CdI2-type magnesium iodide, two-dimensional (2D) nanosheet, 2 monolayers | r²SCAN+D3(BJ) | mean nearest-neighbour distance 2.923 Å | distance between the outermost atomic planes 10.24 Å | average layer spacing d$_{avg}$ 6.907 Å
monoclinic Co$_{2}$CuAu$_{3}$In$_{6}$ (#10) | WC (remark: doubtful) | magnetic moment per atom 0.13 μ_B/atom
WPCl, two-dimensional (2D) nanosheet | hybrid DFT (HSE06) (remark: doubtful) | electron affinity (EA) 5.23 eV
GaAl4P5 (Imm2), (100) surface, 5.8 Å film | HSE06@PBE | ionization potential 6.03 eV